Computed values

formula & case & method & remark & result \\
\hline
bare RuAl(110) & F atom (bonded to Al and Ru of the surface) of reacted ClF3 (split into Cl (on Al and Ru), F (on Al and Ru) and 2 × F (on Al)), coverage 1.00 per nm² & r2SCAN+rVV10 & other products may be lower & distance from adsorbate F to the bonded surface Al atom 1.76 Å; distance from adsorbate F to the bonded surface Ru atom 2.43 Å; vertical position with respect to the top non-H surface atom prior to adsorption 1.5 Å \\
(0001) surface of AlN with three fluorine atoms for every four outermost aluminum atoms & surface F atom (bonded to Al, and to Al of the adsorbate; level with the adsorbate-free surface's top heavy atom; one of 2 alike) beside reacted AlCl3 (split into AlCl2 (on Al and F) and Cl (on Al)), coverage 1.00 per nm² & r2SCAN+rVV10 & the slab has an unscreened polarization field; other products may be lower & bond distance R(F–Al) 1.79 Å; F–Al bond length to the adsorbate 1.75 Å \\